Calculated properties

an optimally tuned hybrid with spin-orbit coupling predicts that Ba1 K2 Sn1 Te4 (I-42m) has a computed E_g of 2.0 eV.
Boltzmann equation in r2SCAN+rVV10, with Mg's mass set to 112.4 gives chalcopyrite MgGeAs₂ (temperature: 300, mass of: Mg, mass: 112.4) a directionally averaged κ_L at 300 K from the r2SCAN phonon BTE with one element's mass altered of 9.93 W m-1 K-1, a phonon thermal conductivity κ_ph in the highest-κ direction at 300 K, from the Boltzmann equation with r2SCAN and a modified mass for one element of 10.10 W m-1 K-1, a minimum over directions of the lattice thermal conductivity κ_l at 300 K from r2SCAN Boltzmann transport with mass substitution on one element of 9.85 W m-1 K-1, a κ_lat anisotropy ratio (max/min) at 300 K from the r2SCAN phonon BTE with mass substitution on a single element of 1.03, a direction-averaged κ_L at 300 K without isotope scattering (r2SCAN phonon BTE, modified atomic mass for one element) of 10.30 W m-1 K-1 and a mean phonon Γ/ω at 300 K (r2SCAN BTE, atomic mass of one species altered) of 0.85 %.